## VMn2B4 in Immm
r2SCAN meta-GGA results
interband ε2 (3 eV): 14
interband ε2 (5 eV): 9.4

## LaPd₄In₆ in P-6m2, hexagonal
r2SCAN meta-GGA results
interband ε2 (0.5 eV): 98
interband ε2 (0.75 eV): 62
interband ε2 (1 eV): 44
interband ε2 (1.25 eV): 35
interband ε2 (1.5 eV): 24
interband ε2 (2 eV): 15

## Ba2Mg4In3Sn in P-4m2
r2SCAN meta-GGA results
interband ε2 (0.5 eV): 66
interband ε2 (0.75 eV): 33
interband ε2 (1 eV): 22
interband ε2 (1.25 eV): 13
interband ε2 (1.5 eV): 11
interband ε2 (2 eV): 15

## Ca2AgZn2P3 in P63/mmc
r2SCAN meta-GGA results
interband ε2 (3 eV): 18
interband ε2 (5 eV): 9.0

## Ni₅Pd₃ in P4/mmm, tetragonal
r2SCAN meta-GGA results
interband ε2 (0.5 eV): 107
interband ε2 (0.75 eV): 54
interband ε2 (1 eV): 42
interband ε2 (1.25 eV): 36
interband ε2 (1.5 eV): 27
interband ε2 (2 eV): 18

## BaCo₂Si₂ in I4/mmm, tetragonal
r2SCAN meta-GGA results
interband ε2 (0.5 eV): 31
interband ε2 (0.75 eV): 26
interband ε2 (1 eV): 22
interband ε2 (1.25 eV): 26
interband ε2 (1.5 eV): 20
interband ε2 (2 eV): 10

## Y₂MgIr₂ in C2/c, monoclinic
r2SCAN meta-GGA results
interband ε2 (0.5 eV): 50
interband ε2 (0.75 eV): 34
interband ε2 (1 eV): 27
interband ε2 (1.25 eV): 25
interband ε2 (1.5 eV): 23
interband ε2 (2 eV): 19

## Ca3MgCu2 in C2/m
r2SCAN meta-GGA results
interband ε2 (3 eV): 3.2
interband ε2 (5 eV): 2.9

## Mg₄RhZn in I4/mcm, tetragonal
r2SCAN meta-GGA results
interband ε2 (3 eV): 9.7
interband ε2 (5 eV): 3.0

## Y4Pd3Si in Pmm2
r2SCAN meta-GGA results
interband ε2 (3 eV): 9.5
interband ε2 (5 eV): 6.6

## BaIr2B2 in I4/mmm
r2SCAN meta-GGA results
interband ε2 (3 eV): 8.6
interband ε2 (5 eV): 8.1

## Ca₂Rh₄InSn₃ in P-4m2, tetragonal
r2SCAN meta-GGA results
interband ε2 (3 eV): 7.6
interband ε2 (5 eV): 5.1

## La₄GeBiTe₂ in P2/m, monoclinic
r2SCAN+rVV10 results
interband ε2 (3 eV): 8.9
interband ε2 (5 eV): 9.5

## Y₅Ir₂Ag₂ in Cmce, orthorhombic
r2SCAN meta-GGA results
interband ε2 (3 eV): 9.3
interband ε2 (5 eV): 4.8

## Ni₂Cu in Immm, orthorhombic
r2SCAN meta-GGA results
interband ε2 (0.5 eV): 62
interband ε2 (0.75 eV): 42
interband ε2 (1 eV): 33
interband ε2 (1.25 eV): 31
interband ε2 (1.5 eV): 27
interband ε2 (2 eV): 18

## La6IrP2Se3 in C2/m
r2SCAN+rVV10 results
interband ε2 (3 eV): 9.7
interband ε2 (5 eV): 8.7

## CaScIn2 in Fm-3m
r2SCAN meta-GGA results
interband ε2 (0.5 eV): 23
interband ε2 (0.75 eV): 17
interband ε2 (1 eV): 22
interband ε2 (1.25 eV): 22
interband ε2 (1.5 eV): 17
interband ε2 (2 eV): 23

## BaMg5Au3 in Cmcm
r2SCAN meta-GGA results
interband ε2 (0.5 eV): 89
interband ε2 (0.75 eV): 50
interband ε2 (1 eV): 33
interband ε2 (1.25 eV): 23
interband ε2 (1.5 eV): 19
interband ε2 (2 eV): 12

## Sc₃NiAl₅ in P-62m, hexagonal
r2SCAN meta-GGA results
interband ε2 (3 eV): 13
interband ε2 (5 eV): 9.3

## Sr₂GaSnP in P2₁/m, monoclinic
r2SCAN+rVV10 results
interband ε2 (3 eV): 9.4
interband ε2 (5 eV): 7.3

## CuAuSi in Fmmm, orthorhombic
r2SCAN meta-GGA results
interband ε2 (0.5 eV): 15
interband ε2 (0.75 eV): 25
interband ε2 (1 eV): 23
interband ε2 (1.25 eV): 24
interband ε2 (1.5 eV): 32
interband ε2 (2 eV): 28

## SrPd₄Sn₆ in I-42m, tetragonal
r2SCAN meta-GGA results
interband ε2 (0.5 eV): 105
interband ε2 (0.75 eV): 56
interband ε2 (1 eV): 37
interband ε2 (1.25 eV): 26
interband ε2 (1.5 eV): 28
interband ε2 (2 eV): 22

## CaMg₂Cu₄ in I4/mmm, tetragonal
r2SCAN meta-GGA results
interband ε2 (0.5 eV): 53
interband ε2 (0.75 eV): 51
interband ε2 (1 eV): 53
interband ε2 (1.25 eV): 39
interband ε2 (1.5 eV): 25
interband ε2 (2 eV): 9.1

## Hf₂Rh₃Sn in P-3m1, trigonal
r2SCAN meta-GGA results
interband ε2 (0.5 eV): 59
interband ε2 (0.75 eV): 38
interband ε2 (1 eV): 16
interband ε2 (1.25 eV): 15
interband ε2 (1.5 eV): 14
interband ε2 (2 eV): 14

## Ba₂AgGe₃ in Fmmm, orthorhombic
r2SCAN meta-GGA results
interband ε2 (0.5 eV): 9.4
interband ε2 (0.75 eV): 23
interband ε2 (1 eV): 22
interband ε2 (1.25 eV): 14
interband ε2 (1.5 eV): 13
interband ε2 (2 eV): 15

## Ni₂CoS₄ in Imma, orthorhombic
r2SCAN meta-GGA results
interband ε2 (0.5 eV): 41
interband ε2 (0.75 eV): 24
interband ε2 (1 eV): 27
interband ε2 (1.25 eV): 28
interband ε2 (1.5 eV): 23
interband ε2 (2 eV): 19

## Sc₂Au₄ZnAl in R-3m, rhombohedral
r2SCAN meta-GGA results
interband ε2 (3 eV): 10
interband ε2 (5 eV): 9.1

## Ti₂Rh₃Zn in P-3m1, trigonal
r2SCAN meta-GGA results
interband ε2 (3 eV): 24
interband ε2 (5 eV): 11

## LaYAsSe in R3m, rhombohedral
r2SCAN+rVV10 results
interband ε2 (3 eV): 5.5
interband ε2 (5 eV): 8.4

## Y₅IrCu₄ in P4/mmm, tetragonal
r2SCAN meta-GGA results
interband ε2 (3 eV): 7.3
interband ε2 (5 eV): 9.5

## Pt₂AuGa₂ in P4/mbm, tetragonal
r2SCAN meta-GGA results
interband ε2 (3 eV): 13
interband ε2 (5 eV): 8.0

## La₃P₂Se in Immm, orthorhombic
r2SCAN+rVV10 results
interband ε2 (3 eV): 5.6
interband ε2 (5 eV): 7.4